DFT results

At the HSE06@PBE level, Li2Ga2S3O (space group Pc) shows a computed band gap of 4.1 eV. According to PBE+D3(BJ), MoSeTe (space group P63mc, No. 186) has a computed band gap of 0.6 eV. In experiments on bulk Al2O3 (θ, C2/m), the band gap is 7.4 eV. According to PBE, the (001) surface of θ-Al2O3 (space group C2/m) (5.5 Å film) has a computed band gap of 3.0 eV. According to LDA, a sheet of Al2Ga4Se3S3 has a computed band gap of 2.1 eV.